{"formula": "Ti_Al defect near the interface between amorphous Al2O3 and the amorphous InGaZnO4 beneath it", "case": "0.5 Å into the amorphous Al2O3 from interface 2, at a site bonded to 4 O", "xc": "HSE06", "remark": "one site in one model; one charge is only metastable; this method missed its lab check; includes rebonding", "vertical level above valence band of amorphous InGaZnO4 (charge 0 to +1) [eV]": 2.52, "relaxation energy after the vertical transition (charge 0 to +1) [eV]": 1.25, "mass-weighted displacement ΔQ between the charge states (+1/0) [amu^½ Å]": 3.4}